DFT results

With HISS, we obtain for a sheet of Pt3Se4Te2 (remark: doubtful) an ionization potential of 5.4 eV.
With MS-PBEl, we obtain for Ti3Nb (Amm2, no. 38) a density of states within about 0.2 eV of the Fermi level of 1.597 states/eV per atom and a mean Fermi velocity of 2.598 10⁵ m/s.
Calculations on a neutral Cu vacancy in Zr2Pd2Cu2GaAl (P-4m2) (32-atom cell, from the pure elements) with PBEsol yield a formation energy of 0.5 eV.
Calculations on a (110) film of GdAl (about 8 Å thick, with In for the outermost Al) with PBEsol+SOC yield a work function of 3.8 eV.
Calculations on NbW2Se6 (Cm, no. 8) with HSE03 yield a density of states within about 0.4 eV of the Fermi level of 0.309 states/eV per atom.
Calculations on ScPtGa (Pnma) with r2SCAN yield a formation energy of -1.2 eV per atom.
Calculations on selenium incorporated on the nitrogen sublattice in Ta3Zn2N (P4132, no. 213) (sublattice concentration 1/4) with PET-OMAD-S (machine-learned potential) yield a substitution energy of 4.0 eV.
Calculations on the TiGaAl (001) surface (I41/amd, no. 141) (18.0 Å slab) with SG4 yield a surface energy of 1.9 J/m².
Calculations on a neutral terbium-on-ruthenium antisite defect in TbRuGa3 (Pm-3m, no. 221) (30-atom supercell, referenced to the pure elements) with MACE-MPA-0 (machine-learned potential) yield a formation energy of 2.5 eV.
Calculations on the MgHg2SSe2 (100) surface (Cmc21, no. 36) (12.7 Å slab) with r2SCAN yield an ionization potential of 6.2 eV.
With r²SCAN-L, we obtain for Mg4ZnSTe2Se2 (P1, no. 1) a hole mass (harmonic mean over directions) of 0.655 m_e and a median energy of the optical transitions of 5.783 eV.
With r2SCAN, we obtain for Pd4CrCu11 (Amm2) (close pair) a shortest distance between the two Cr atoms of 2.754 Å.
With r2SCAN, we obtain for InGa3AlP5 (P1) a lattice constant a of 3.917 Å, a lattice constant b of 5.552 Å and a lattice constant c of 10.38 Å.
With HSE06+D3(BJ), we obtain for a neutral S vacancy in AlSBr (C2/m) (36-atom cell) a calculated widest gap near the Fermi level of 3.258 eV and a calculated gap between filled and empty levels of 3.258 eV.
Calculations on carbon incorporated on the silicon sublattice in rutile-type SiO2 (sublattice concentration 1/16) with r2SCAN yield a substitution energy of 9.1 eV.
With mBEEF, we obtain for niobium incorporated on the silver sublattice in chalcopyrite AgInS2 (I-42d, no. 122) (sublattice concentration 1/8) (remark: doubtful: the moment doesn't fit the electron count, so bands are partly filled on this k-mesh) a net spin moment of the cell of 0.820 μB and a largest spin moment on one atom of 0.903 μB.
With PBEsol, we obtain for Zn substituting for Al in ScRhGaAl4 (P4/mmm) (1 in 16) a substitution energy of 0.3 eV.
Calculations on a neutral vacancy on the palladium sublattice (site 3 of 5) in RhPd12Ag3 (P4/mmm, no. 123) (supercell of 32 atoms) with r2SCAN (remark: doubtful) yield a density of states within about 0.4 eV of the Fermi level of 0.986 states/eV per atom, a spin polarisation near the Fermi level of -27.86 % and a net spin moment of the cell of 9.166 μB.
Calculations on the La5PAs4 (010) surface (Immm, no. 71) (12.2 Å slab) with HISS (remark: doubtful: this k-mesh is coarse for a metal) yield an ionization potential of 4.0 eV.
With HSE03, we obtain for ZrCu4Zn (F-43m, no. 216) a density of states within about 0.4 eV of the Fermi level of 0.292 states/eV per atom.
With LDA, we obtain for the (010) surface of In2AlAs3 (Imm2) (18.9 Å film) a calculated smallest direct gap of 0.568 eV.
With PBEsol, we obtain for an atomically thin sheet of MnCr2O8 a largest spin moment on one atom of 2.312 μB.
Calculations on FrCuF3 (I4/mcm) with vdW-DF2 yield a volume of 19 Å³ per atom.
With LDA, we obtain for RbCdInBr6 (P312, no. 149) (remark: doubtful: it relaxed to a cell whose proportions differ from the given one's by over 8%) a volume of 32 Å³ per atom.
Calculations on TaNb3Au2 (Imma, no. 74) with HSE06 yield a density of states within about 0.4 eV of the Fermi level of 0.562 states/eV per atom and an energy of mixing from Nb2Au and Ta2Au in the P4/nmm structure of -2.740 meV/atom.
Calculations on bismuth incorporated on the tin sublattice in Ca4SnP (P4/mmm, no. 123) (sublattice concentration 1/4) with HSE06 yield a density of states within about 0.4 eV of the Fermi level of 0.340 states/eV per atom.
With PET-MAD-S 1.6 (machine-learned potential), we obtain for CsRb2Ag3BiSb (R3m, no. 160) a bulk modulus of 17 GPa.
Calculations on erbium incorporated on the aluminum sublattice (site 2 of 4) in Al6N5As (R3, no. 146) (sublattice concentration 1/12) with PBEsol yield a net spin moment of the cell of 3 μB and a largest spin moment on one atom of 2.743 μB.
Calculations on a neutral bromine-on-chlorine antisite defect in Cs4Cl3Br (Pm-3m, no. 221) (32-atom supercell, referenced to the pure elements) with LDA (remark: doubtful: it includes the strain energy of another functional's geometry) yield a formation energy of 0.1 eV.
With mTASK, we obtain for the AuAlS2 (010) surface (P2/c, no. 13) (3.5 Å slab) an ionization potential of 5.3 eV.
With HSE06, we obtain for a neutral Ta-on-Ge antisite in Ta4AlGe (I422) (24-atom cell, from the pure elements) (remark: doubtful: it includes the strain energy of another functional's geometry) a formation energy of 3.8 eV.
With SevenNet-l3i5 (machine-learned potential), we obtain for the Ba2Ga3Si (11-20) surface (P-6m2, no. 187) (4.3 Å slab) a surface energy of 0.5 J/m².